According to PBEsol, Mn diffusion along the (10-12)[1-210] symmetric tilt grain boundary in hcp Ru (remark: the same calculation in r2SCAN missed its lab check) has an activation energy for migration of the Mn–vacancy pair on Ru sites along [1-210] of 2.72 eV, an activation energy for migration of the Mn–vacancy pair on Ru sites along [10-1-1] of 2.93 eV and a Mn interstitial/interstitialcy migration energy, [1-210] direction of 0.67 eV.